Computed values

## orthorhombic NiSi in Pnma, Ga randomly substituted for Si, 12.0 defects per 100 lattice sites, i.e. 24% of the Si sublattice, static lattice, directionally averaged
PBEsol + Kubo-Greenwood results
remark: the extrapolation to zero broadening is over 20% unsure; a cell changed shape, which a film might not allow
residual resistivity ρ0: 12.4 uOhm cm
ratio of residual resistivity ρ0 to defect content: 1.0 μΩ cm per % of sites

## Al3Sc in Pm-3m, randomly placed Zn atoms on Al sites, 2.9 per 100 lattice sites, or 4% of the Al sites, atoms at rest, averaged over directions
LDA + Kubo-Greenwood on PBEsol geometries results
remark: the extrapolation to zero broadening is over 20% unsure
residual resistivity ρ0: 2.8 uOhm cm
ratio of residual resistivity ρ0 to defect content: 0.97 μΩ cm per % of sites

## cubic Cu in Fm-3m, Pt randomly substituted for Cu, c = 2.9/100 per lattice site, no phonons, direction-averaged
PBEsol + Kubo-Greenwood results
remark: spin-orbit coupling, which is left out, would probably raise it
residual resistivity ρ0: 4.2 uOhm cm
ratio of residual resistivity ρ0 to defect content: 1.5 μΩ cm per % of sites

## hexagonal Ru in P63/mmc, As randomly substituted for Ru, c = 12.0/100 per lattice site, no phonons, direction-averaged
PBEsol + Kubo-Greenwood results
residual resistivity ρ0: 81.2 uOhm cm
ratio of residual resistivity ρ0 to defect content: 6.8 μΩ cm per % of sites

## orthorhombic TiSi2 in Fddd, Zr randomly substituted for Ti, 24.8 defects per 100 lattice sites, i.e. 74% of the Ti sublattice, static lattice, directionally averaged
LDA + Kubo-Greenwood on PBEsol geometries results
remark: the extrapolation to zero broadening is over 20% unsure; unreliable and perhaps mostly an artifact, as the method gives even the perfect crystal a sizable resistivity
residual resistivity ρ0: 4.0 uOhm cm
ratio of residual resistivity ρ0 to defect content: 0.16 μΩ cm per % of sites